First-principles data

Calculations on the *Si(CH3)(OC(CH3)(CHC(CH3)(O))) → *SiOC(CH3)(CHC(CH3)(O)) + *CH3 step on ruthenium (0001) with rev-vdW-DF2 yield a C-Si distance in the transition state (breaking bond) of 2.41 Å, a magnitude of the transition state's imaginary frequency (rigid slab) of 222 cm-1, a net Bader charge on the adsorbate in the transition state of -0.40 e and a zero-point correction to the forward barrier of -0.06 eV.
With rev-vdW-DF2, we obtain for the elementary step SiH2CH3* + * → CH3* + SiH2* on Si-terminated NbSi2(10-12) a C-Si distance in the transition state (breaking bond) of 2.21 Å, a magnitude of the transition state's imaginary frequency (rigid slab) of 289 cm-1, a net Bader charge on the adsorbate in the transition state of -0.47 e and a zero-point correction to the forward barrier of -0.02 eV.
With rev-vdW-DF2, we obtain for the reaction cyclo[C(CH2CH3)(Si)CHCHCHCH]* → (EtCp)* + Si* on Ni-terminated δ-Ni2Si(100) (axes b < a < c) a C-Si distance in the transition state (breaking bond) of 2.94 Å, a magnitude of the transition state's imaginary frequency (rigid slab) of 92 cm-1, a net Bader charge on the adsorbate in the transition state of -0.01 e and a zero-point correction to the forward barrier of -0.04 eV.
With rev-vdW-DF2, we obtain for SiCl2CH3(ads) → CH3(ads) + SiCl2(ads) on PtSi(011) with Si termination, axes b < a < c a C-Si distance in the transition state (breaking bond) of 2.12 Å, a magnitude of the transition state's imaginary frequency (rigid slab) of 187 cm-1, a net Bader charge on the adsorbate in the transition state of -0.02 e and a zero-point correction to the forward barrier of -0.05 eV.
Calculations on SiF3CH3(a) → CH3(a) + SiF3(a) on the molybdenum (110) surface with rev-vdW-DF2 (remark: the saddle is mainly another motion than the bond's breaking) yield a C-Si distance in the transition state (breaking bond) of 1.93 Å, a magnitude of the transition state's imaginary frequency (rigid slab) of 62 cm-1, a net Bader charge on the adsorbate in the transition state of -0.66 e and a zero-point correction to the forward barrier of -0.06 eV.
Calculations on the reaction SiCH3* → CH3* + Si* on Ru/Si-terminated CsCl-type RuSi(110) with rev-vdW-DF2 yield a C-Si distance in the transition state (breaking bond) of 2.91 Å, a magnitude of the transition state's imaginary frequency (rigid slab) of 40 cm-1, a net Bader charge on the adsorbate in the transition state of 0.16 e and a zero-point correction to the forward barrier of -0.03 eV.
Calculations on the surface reaction cyclo[C(CH2CH3)(SiH2)CHCHCHCH](ads) → EtCp(ads) + SiH2(ads) on Si-terminated IrSi(011) (b < a < c setting) with rev-vdW-DF2 yield a C-Si distance in the transition state (breaking bond) of 2.62 Å, a magnitude of the transition state's imaginary frequency (rigid slab) of 306 cm-1, a net Bader charge on the adsorbate in the transition state of -0.24 e and a zero-point correction to the forward barrier of -0.03 eV.
Calculations on the elementary step SiH2CH3* + * → CH3* + SiH2* on Si-terminated TiSi2(111) in the C54 phase with rev-vdW-DF2 yield a C-Si distance in the transition state (breaking bond) of 2.26 Å, a magnitude of the transition state's imaginary frequency (rigid slab) of 194 cm-1, a net Bader charge on the adsorbate in the transition state of -0.40 e and a zero-point correction to the forward barrier of -0.04 eV.
With rev-vdW-DF2, we obtain for SiHCH2CHCH2* dissociation into CH2CHCH2* and SiH* on the Ni/Si-terminated NiSi(111) surface a C-Si distance in the transition state (breaking bond) of 2.32 Å, a magnitude of the transition state's imaginary frequency (rigid slab) of 234 cm-1, a net Bader charge on the adsorbate in the transition state of -0.35 e and a zero-point correction to the forward barrier of -0.05 eV.